When a (110)-oriented Zn4CoHf5 surface [P4/mmm] (6.8 Å thick film) is calculated with HSE06, the work function is 4.37 eV.
When the (100) surface of Ti4Nb2CN5 [C2/m] (13.6 Å film) is calculated with PBEsol, the work function is 3.38 eV.
We ran r2SCAN on a (110)-oriented B2 RuTi surface [Pm-3m] (10.8 Å thick film) and found that its work function is 4.58 eV.
When a film with its surfaces parallel to the (100) planes of Ni5Pd2Co2 (thickness: approx. 10 Å, indexing: ordered cell, substitution: Mn for outermost Co) is calculated with WC, the work function is 3.62 eV.
When a (11-20)-oriented AgPdV2S4 surface [P-3m1] (6.2 Å thick film) is calculated with HSE06, the work function is 4.83 eV.
When the (10-10) surface of Y6RuGa2 [P-62m] (6.7 Å film) is calculated with r2SCAN, the work function is 3.04 eV.
We ran r2SCAN on the (0001) surface of Ni3Ge2 [R-3m] (18.3 Å film) and found that its work function is 4.74 eV.
We ran r2SCAN on a (001)-oriented In2AgAu8 surface [Immm] (11.8 Å thick film) and found that its work function is 4.57 eV.
We ran HSE12s on a (100)-oriented InZr5 surface [Cmmm] (4.4 Å thick film) and found that its work function is 3.54 eV.
When a (100)-oriented MoV8 surface [I4/mmm] (4.5 Å thick film) is calculated with LDA, the work function is 4.06 eV.
When a (101)-oriented ZrSc2Mg2 surface [I4/mmm] (9.5 Å thick film) is calculated with v2-sregTM, the work function is 3.47 eV.
When a (100)-oriented NiPtFe2 surface [I-4m2] (5.5 Å thick film) is calculated with HSEsol (remark: doubtful), the work function is 4.43 eV.
We ran HSE12s on a (11-20)-oriented InZr2N surface [R-3m] (6.5 Å thick film) and found that its work function is 3.18 eV.
We ran WC on a (010)-oriented Ni2Pt3Co surface [Cmmm] (17.0 Å thick film) and found that its work function is 5.24 eV.
When a (001)-oriented GaZnAg3Mg surface [P21/m] (8.9 Å thick film) is calculated with HISS (remark: doubtful), the work function is 4.03 eV.
We ran r2SCAN on a (10-11)-oriented Co8V5 surface [R-3m] (7.8 Å thick film) (remark: doubtful) and found that its work function is 4.29 eV.
When a (100) film of Ba3Al2Sn2 (about 11 Å thick, with In for the outermost Al) is calculated with vdW-DF2, the work function is 3.66 eV.
When a (100)-oriented BiPd3 surface [Pmma] (16.4 Å thick film) is calculated with PBEsol, the work function is 4.64 eV.
When a (010)-oriented VTi2Si3 surface [Amm2] (5.6 Å thick film) is calculated with r2SCAN, the work function is 4.59 eV.
We ran PBEsol on a (001)-oriented TiZrN surface [C2/m] (9.9 Å thick film) and found that its work function is 3.67 eV.
We ran r2SCAN on a (110)-oriented Ni2Pt5Co2Fe surface [P2/m] (9.2 Å thick film) and found that its work function is 4.82 eV.
When a (110)-oriented MoW2Ge3Si3 surface [I4mm] (9.2 Å thick film) is calculated with HSE12s, the work function is 4.34 eV.
When a 2D sheet of ReMoS3Te [Pmn21] (2L) is calculated with MS-B86bl (remark: doubtful), the work function is 4.18 eV.
We ran PBEsol on a (101)-oriented CuCeOTe surface [P4/nmm] (11.1 Å thick film) and found that its work function is 3.54 eV.
We ran r²SCAN+rVV10 on a (11-20)-oriented Y2SiSe surface [R-3m] (10.1 Å thick film) and found that its work function is 3.79 eV.
We ran r2SCAN on a (100) film of Ta3Mo (about 9 Å thick ({110} on the underlying cubic axes), with W for the outermost Mo) and found that its work function is 4.87 eV.
We ran HSE06 on the (110) surface of TiMo3 [Fm-3m] (11.0 Å film) and found that its work function is 4.55 eV.
When the (110) surface of MoCr4 [I4/m] (9.1 Å film) is calculated with BEEF-vdW, the work function is 4.05 eV.
We ran r²SCAN+SOC on a (110)-oriented PtRhScMg surface [F-43m] (6.7 Å thick film) and found that its work function is 4.19 eV.
We ran HSE06 on the (100) surface of Ta2WTiC4 [I-4m2] (8.8 Å film) and found that its work function is 3.65 eV.
When a (110)-oriented Zn2AuLa3 surface [P4/mmm] (10.5 Å thick film) is calculated with r2SCAN, the work function is 2.88 eV.
When a (11-20)-oriented GaNi2La surface [R-3m] (12.4 Å thick film) is calculated with r²SCAN+rVV10, the work function is 3.63 eV.